With HSE06, we obtain for Ga7N2P2As3 (Cm) a calculated band-gap energy of 1.0 eV.

Calculations on MoAl2SbO8 (Cmmm) with HSE06 (remark: not the ground state) yield a calculated band-gap energy of 2.5 eV.

With PBEsol+U, we obtain for Y3Pt2AuIn3 (P-62m) a calculated band-gap energy of 0.0 eV.

Calculations on V2CrIr9 (P4/mmm) with HSE06 yield a calculated band-gap energy of 0.0 eV.

With r²SCAN+D3(BJ), we obtain for C5H13Cl3N2Zn (P2_1) (under an applied pressure of 4 GPa) a calculated band-gap energy of 6.0 eV.

Calculations on LiMnSbO (Pmma) with PBEsol yield a calculated band-gap energy of 0.0 eV.

With LDA, we obtain for Al2In2SbTe3 (Imm2) a calculated band-gap energy of 0.0 eV.

With r²SCAN, we obtain for HfNiGe2 (Pmn2_1) (+3% (100) biaxial strain) a calculated band-gap energy of 0.0 eV.

With PBEsol, we obtain for GaBAs2 (R3m) (remark: doubtful: the gap is so narrow that the bands may be crossed or inverted) a calculated band-gap energy of 0.1 eV.

With PBEsol+U, we obtain for CaSnSeO6 (P312) a calculated band-gap energy of 2.2 eV.

With LDA, we obtain for Ca2CoNi3 (C2/m) a calculated band-gap energy of 0.0 eV.

With PBE0, we obtain for Na2BaBe2F8 (R-3m) a calculated band-gap energy of 9.9 eV.

Calculations on CoPt2Cu3 (Pmmm) (+1.5% biaxial strain in (001), no Poisson relaxation) with HSE06 yield a calculated band-gap energy of 0.0 eV.

With LDA, we obtain for Pb3ZnSe3Te (Pm) a calculated band-gap energy of 0.8 eV.

With HISS, we obtain for TaTiSi (P4/nmm) (lattice fixed to that of ZrTiSi) a calculated band-gap energy of 0.0 eV.

Calculations on CsClF6 (R-3m) with mBJ yield a calculated band-gap energy of 4.0 eV.

With PBEsol, we obtain for Pb5Sn2Se2Te5 (R3m) (under an applied pressure of 3 GPa) (remark: doubtful: the gap is so narrow that the bands may be crossed or inverted) a calculated band-gap energy of 0.1 eV.

With HSE03, we obtain for SrSn2Se3 (Immm) (under uniaxial strain of +2.4% in the [010] direction) a calculated band-gap energy of 0.9 eV.

With evGW0@r²SCAN, we obtain for C2H6N10O2 (P-1) (under an applied pressure of 1.5 GPa) a calculated band-gap energy of 6.0 eV.

Calculations on B2PAs (R3m) (+2.4% (10-10) biaxial strain) with GLLB-SC yield a calculated band-gap energy of 1.2 eV.

Calculations on InOBr (indium oxybromide) (Pmmn) (lattice fixed to that of TlOBr) with DSH yield a calculated band-gap energy of 4.2 eV.

Calculations on Co4Ga (I4/m) (without spin polarization) with HSE06 yield a calculated band-gap energy of 0.0 eV.

With OFR2, we obtain for RbKSc2P2O (I4mm) (remark: doubtful: the gap is so narrow that the bands may be crossed or inverted) a calculated band-gap energy of 0.0 eV.

With HSE06, we obtain for KIBr6 (P-1) a calculated band-gap energy of 2.8 eV.

With HSE06, we obtain for PdAl2 (Fm-3m) (under an applied pressure of 16 GPa) a calculated band-gap energy of 0.0 eV.

With PBEsol, we obtain for ordered Ta3W0.5Mo0.5 (Pmmm) a calculated band-gap energy of 0.0 eV.

With rev-vdW-DF2, we obtain for TiWIr6 (P-6m2) a calculated band-gap energy of 0.0 eV.

Calculations on CI3F3Si (C2/m) with HSE06+D3(BJ) yield a calculated band-gap energy of 3.6 eV.

With HSE06, we obtain for PbRuO3 (Pnma) (under an applied pressure of 6 GPa) a calculated band-gap energy of 0.0 eV.

With LDA, we obtain for Zr2Si (dizirconium silicide) (I4/mmm) a calculated band-gap energy of 0.0 eV. Measurements on Zr2Si (tetragonal, I4/mcm) find a band gap of 0 eV (metallic, no gap).

With PBEsol, we obtain for A15 V3Ge (under +3.6% shear between [110] and [001]) a calculated band-gap energy of 0.0 eV. Measurements on unstrained V3Ge (A15, Pm-3n) find a band gap of 0 eV (a metal, no gap).

Calculations on HfSn4Se10 (P-3m1) (-0.75% (0001) biaxial strain) with HSE06@PBE yield a calculated band-gap energy of 1.2 eV.